Computed values

r²SCAN gives an O atom (bonded to 2 Ga and 1 Zn; 2.98 Å from the defect) at an O vacancy (charge +2; the missing O was bonded to 1 In and 3 Zn; nearest metals Zn at 2.1 Å, In at 2.2 Å, Zn at 2.7 Å, Zn at 2.8 Å and Ga at 3.3 Å) in a-InGaZnO4 at a low density of 5.53 g/cm³ (remark: not checked against measurements; a learned potential made the glass; without the cell's charged background, about 0.2 eV higher per unit of positive charge; with the core hole its sign may differ) an initial-state O 1s binding-energy shift (relative to its element's mean in the defect-free film) of -0.17 eV and an initial-state O 1s binding-energy shift (relative to the same atom without the defect) of -0.34 eV.